compound	system	functional	remark	binding energy of H relative to an interstitial H 4.5 Å into the amorphous Al2O3, EF at the valence-band maximum of InAs (positive = bound) [eV]
O vacancy with added H near the Al2O3/In-terminated InAs(001) interface	0.4 Å into the amorphous Al2O3 from interface 1, the upper cation-terminated (001) face of InAs against Al2O3	HSE06 hybrid DFT	one site in one model; includes a wider rearrangement of the stack; a lower structure may be missing; the passivant doesn't stay bonded at the defect; its depth differs with its charge; not checked against measurements	-1.42